DFT results

r2SCAN meta-GGA gives VFeNiGa (space group #216) a per-atom electron population of the occupied Ga(4s) states of 1.2, an occupied Ga 4s band centre relative to EF of -7.95 eV, a per-atom electron population of the occupied Ga(4p) states of 2.8 and an occupied Ga 4p band centre relative to EF of -3.86 eV. r2SCAN+rVV10 gives C18H20MnN4O6S2 (space group #2) a per-atom electron population of the occupied N(2p) states of 3.1, a normalized first moment of the occupied N 2p projected density of states about the VBM of -5.64 eV, a per-atom electron population of the occupied H(1s) states of 0.6, a normalized first moment of the occupied H 1s projected density of states about the VBM of -7.29 eV, a per-atom electron population of the occupied Mn(3d) states of 5.2 and a normalized first moment of the occupied Mn 3d projected density of states about the VBM of -1.88 eV. r2SCAN meta-GGA gives La2Pd4AgSn3 (space group #115) a per-atom electron population of the occupied Ag(4d) states of 9.8, an occupied Ag 4d band centre relative to EF of -4.77 eV, a per-atom electron population of the occupied Sn(5s) states of 1.4, an occupied Sn 5s band centre relative to EF of -7.69 eV, a per-atom electron population of the occupied Sn(5p) states of 2.8 and an occupied Sn 5p band centre relative to EF of -2.68 eV. r2SCAN meta-GGA gives Nb4Mn5Al (space group #123) a per-atom electron population of the occupied Nb(4d) states of 4.3, an occupied Nb 4d band centre relative to EF of -2.72 eV, a per-atom electron population of the occupied Mn(3d) states of 5.8, an occupied Mn 3d band centre relative to EF of -2.31 eV, a per-atom electron population of the occupied Al(3p) states of 2.6 and an occupied Al 3p band centre relative to EF of -3.53 eV.